formula; symmetry; case; measured; functional; remark; result
Cs2PbSnI6; P4/mmm; -; -; PET-MAD-S 1.6 (machine-learned potential); -; stiffness matrix element C44 4.19 GPa
ordered Sn₀.₅Ge₀.₅S; R3̄m, #166; -; -; SevenNet-l3i5 (machine-learned potential); -; E_f -0.30 eV atom⁻¹
Mg₂Zn₄SSe₅; P3m1, #156; -0.8% (0001) biaxial strain; -; PBE; -; "E(ε) − E(0) 1.016 meV atom⁻¹; mean in-plane normal stress in the tension-positive convention -0.853 GPa"
magnesium metastannate (MgSnO₃); P4mm, #99; -; -; HSE06@PBE; -; calculated smallest valence-to-conduction band gap at the same k-point 2.848 eV
AlB2-type scandium diboride; -; at 3 GPa; -; PBE; -; "basal-plane ρλ 9.298 10⁻¹⁶ Ω m²; (ρλ)_c 11.41 10⁻¹⁶ Ω m²"
GaP; R-3m; -0.5% biaxial strain in the (11-20) plane; GaP (F-43m): electron mass 0.25 m_e (n-type, cyclotron mass, B along [100], pulsed-field cyclotron resonance); PBEsol; doubtful; effective mass of electrons 0.27 m_0
Fe2SnBiO6; R3; -; -; r2SCAN; -; largest local spin magnetic moment μ_spin 4.000 μB
VMoS₂Se₂; P6̄m2, #187; -; -; r²SCAN+rVV10; -; V/N 19.3 A^3/atom
PbB₂SiO₆; R3̄, #148; -; -; SevenNet-0 (machine-learned potential); -; bulk modulus B 127 GPa
PdPt4Ni3; P4mm; -; -; PBEsol; -; "mass density 16.55 g/cm³; average distance from each atom to its closest neighbor 2.575 angstrom; lattice parameter along the a axis 3.800 angstrom; unit-cell edge length c 7.386 angstrom; average distance from the Pd site to its 12 nearest neighbors 2.689 angstrom"
ordered Na₀.₅Li₀.₅S; P6₃/mmc, #194; +3% (0001) biaxial strain; -; RPBE; -; V/N 22.1 A^3/atom
Pt₆GeSi₂; P6̄, #174; +3% (0001) biaxial strain; -; PET-OMat-S (machine-learned potential); -; "E(ε) − E(0) 16.82 meV atom⁻¹; mean in-plane normal stress in the tension-positive convention 4.848 GPa"
Pb₃WO₅BrCl; Cmcm, #63; -3% biaxial strain parallel to (010), zero out-of-plane strain; -; PBEsol0; -; calculated smallest valence-to-conduction band gap at the same k-point 4.251 eV
SrCdAsF; P4/nmm, #129; -; -; LDA; -; V/N 19.5 A^3/atom
NaAu₂N; P4/mmm, #123; -; -; PBEsol; -; E_f 0.35 eV atom⁻¹
TaSi2CGe2; Imm2; -; -; PET-OMat-S (machine-learned potential); -; softest optical mode frequency at q = 0 (negative if unstable) 41.91 cm-1